Simulation summary

cubic AlNi (Pm-3m, No. 221), helium interstitial migration | RPBE + harmonic transition-state theory on rescaled r2SCAN geometries and vibrations (remark: not checked against measurements; rough, as the barrier is comparable to kT; most of the impurity would be trapped at vacancies, so a measured diffusivity would be lower) | log10 of the diffusivity in m²/s (100 °C) -7.4 | log10 of the diffusivity in m²/s (400 °C) -7.1 | log10 of the diffusivity in m²/s (800 °C) -7.0 | activation energy of diffusion (Arrhenius slope at 400 °C) 0.04 eV | log10 of the diffusion prefactor D0 in m²/s (400 °C) -6.8
cubic NZr (Fm-3m, No. 225), sulfur interstitial migration, in its equilibrium configuration S kicks out a host N atom and occupies its site | RPBE + harmonic transition-state theory on rescaled r2SCAN geometries and vibrations (remark: not checked against measurements; the lowest interstitial has a host atom off its site, which may take a high barrier to reach; in the undisturbed crystal it would dissolve less, bind to vacancies much more strongly and perhaps move faster; the small cell strains the interstitial, raising its energy; the small cell strains the saddle, raising its energy; a lower path may have been missed; most of the impurity would be trapped at vacancies, so a measured diffusivity would be lower) | log10 of the diffusivity in m²/s (100 °C) -48.7 | log10 of the diffusivity in m²/s (400 °C) -30.3 | log10 of the diffusivity in m²/s (800 °C) -21.8 | activation energy of diffusion (Arrhenius slope at 400 °C) 3.05 eV | log10 of the diffusion prefactor D0 in m²/s (400 °C) -7.4
Ti2N (P42/mnm), P migration by the interstitial mechanism, at rest P takes a site of N and pushes that atom out, in the fastest direction, along [001] | PBEsol + harmonic transition-state theory on rescaled r2SCAN geometries and vibrations (remark: not checked against measurements; the lowest interstitial has a host atom off its site, which may take a high barrier to reach; in the undisturbed crystal it would dissolve less, bind to vacancies more strongly and perhaps move faster; one saddle of the network is mostly a move of host atoms, with an assumed prefactor; a lower path may have been missed; reaching this path from the most stable site may cost more) | log10 of the diffusivity in m²/s (100 °C) -14.7 | log10 of the diffusivity in m²/s (400 °C) -11.6 | log10 of the diffusivity in m²/s (800 °C) -10.2 | activation energy of diffusion (Arrhenius slope at 400 °C) 0.51 eV | log10 of the diffusion prefactor D0 in m²/s (400 °C) -7.8
trigonal NTa<sub>2</sub> (P-31m, No. 162), argon interstitial migration, fast-diffusion direction, parallel to the (001) plane | r2SCAN+rVV10 + harmonic transition-state theory on rescaled r2SCAN geometries and vibrations (remark: not checked against measurements; the lowest interstitial has a host atom off its site, which may take a high barrier to reach; in the undisturbed crystal it would dissolve less, bind to vacancies more strongly and perhaps move faster; the small cell strains the saddle, raising its energy; most of the impurity would be trapped at vacancies, so a measured diffusivity would be lower) | log10 of the diffusivity in m²/s (100 °C) -20.4 | log10 of the diffusivity in m²/s (400 °C) -14.5 | log10 of the diffusivity in m²/s (800 °C) -11.8 | activation energy of diffusion (Arrhenius slope at 400 °C) 0.98 eV | log10 of the diffusion prefactor D0 in m²/s (400 °C) -7.2
hexagonal Hf (P6<sub>3</sub>/mmc, No. 194), fluorine interstitial migration, slowest diffusion direction, almost isotropic | PBEsol + harmonic transition-state theory on rescaled r2SCAN geometries and vibrations (remark: not checked against measurements) | log10 of the diffusivity in m²/s (100 °C) -25.4 | log10 of the diffusivity in m²/s (400 °C) -17.0 | log10 of the diffusivity in m²/s (800 °C) -13.1 | activation energy of diffusion (Arrhenius slope at 400 °C) 1.40 eV | log10 of the diffusion prefactor D0 in m²/s (400 °C) -6.5
hexagonal NbSi<sub>2</sub> (P6<sub>2</sub>22, No. 180), boron interstitial migration, fast-diffusion direction, parallel to the (001) plane | r2SCAN+rVV10 + harmonic transition-state theory on rescaled r2SCAN geometries and vibrations (remark: not checked against measurements) | log10 of the diffusivity in m²/s (100 °C) -36.0 | log10 of the diffusivity in m²/s (400 °C) -22.5 | log10 of the diffusivity in m²/s (800 °C) -16.2 | activation energy of diffusion (Arrhenius slope at 400 °C) 2.25 eV | log10 of the diffusion prefactor D0 in m²/s (400 °C) -5.7
orthorhombic Si<sub>2</sub>Ti (Cmcm, No. 63), carbon interstitial migration, slowest axis ∥ [010] | r2SCAN + harmonic transition-state theory (remark: not checked against measurements; most of the impurity would be trapped at vacancies, so a measured diffusivity would be lower) | log10 of the diffusivity in m²/s (100 °C) -31.9 | log10 of the diffusivity in m²/s (400 °C) -20.1 | log10 of the diffusivity in m²/s (800 °C) -14.7 | activation energy of diffusion (Arrhenius slope at 400 °C) 1.95 eV | log10 of the diffusion prefactor D0 in m²/s (400 °C) -5.5
orthorhombic CMo<sub>2</sub> (Pbcn, No. 60), boron interstitial migration, slowest axis ∥ [010] | PBEsol + harmonic transition-state theory on rescaled r2SCAN geometries and vibrations (remark: not checked against measurements; one saddle of the network is mostly a move of host atoms, with an assumed prefactor; most of the impurity would be trapped at vacancies, so a measured diffusivity would be lower) | log10 of the diffusivity in m²/s (100 °C) -44.6 | log10 of the diffusivity in m²/s (400 °C) -27.2 | log10 of the diffusivity in m²/s (800 °C) -19.2 | activation energy of diffusion (Arrhenius slope at 400 °C) 2.87 eV | log10 of the diffusion prefactor D0 in m²/s (400 °C) -5.7
one fluorine atom introduced into the amorphous Cu<sub>50</sub>Ta<sub>50</sub> structure, avg. over cells, w/o tunneling | r2SCAN + harmonic transition-state theory (remark: not checked against measurements; for H in metallic glasses such barriers are mostly above the measured ones; a learned potential made the glass; may be off by several orders of magnitude) | log10 of the diffusivity in m²/s (25 °C) -32.3 | log10 of the diffusivity in m²/s (100 °C) -27.1 | log10 of the diffusivity in m²/s (400 °C) -18.0
hexagonal NNb (P-6m2, No. 187), carbon interstitial migration, C sitting on an N site, N displaced, lowest-diffusivity direction, parallel to [001] | r2SCAN+rVV10 + harmonic transition-state theory on rescaled r2SCAN geometries and vibrations (remark: not checked against measurements; most of the impurity would be trapped at vacancies, so a measured diffusivity would be lower) | log10 of the diffusivity in m²/s (100 °C) -45.5 | log10 of the diffusivity in m²/s (400 °C) -28.3 | log10 of the diffusivity in m²/s (800 °C) -20.4 | activation energy of diffusion (Arrhenius slope at 400 °C) 2.85 eV | log10 of the diffusion prefactor D0 in m²/s (400 °C) -7.0
hexagonal Si<sub>2</sub>V (P6<sub>2</sub>22, No. 180), fluorine interstitial migration, fastest direction: [001] | PBEsol + harmonic transition-state theory on rescaled r2SCAN geometries and vibrations (remark: not checked against measurements; most of the impurity would be trapped at vacancies, so a measured diffusivity would be lower; reaching this path from the most stable site may cost more) | log10 of the diffusivity in m²/s (100 °C) -12.7 | log10 of the diffusivity in m²/s (400 °C) -10.0 | log10 of the diffusivity in m²/s (800 °C) -8.7 | activation energy of diffusion (Arrhenius slope at 400 °C) 0.45 eV | log10 of the diffusion prefactor D0 in m²/s (400 °C) -6.6
one hydrogen atom introduced into the amorphous TaC structure, avg. over cells, w/o tunneling | PBEsol + harmonic transition-state theory on rescaled r2SCAN geometries and vibrations (remark: not checked against measurements; the glass itself settled at a site, which makes this unsure; for H in metallic glasses such barriers are mostly above the measured ones; a learned potential made the glass; may be off by several orders of magnitude) | log10 of the diffusivity in m²/s (25 °C) -30.1 | log10 of the diffusivity in m²/s (100 °C) -25.3 | log10 of the diffusivity in m²/s (400 °C) -16.8